First-principles data

According to GGA-PBEsol, Pu2Fe (space group P-62m) (remark: doubtful) has a density of states within about 0.2 eV of the Fermi level of 3.363 states/eV per atom, a spin polarisation near the Fermi level of 71.59 % and a largest spin moment on one atom of 4.801 μB.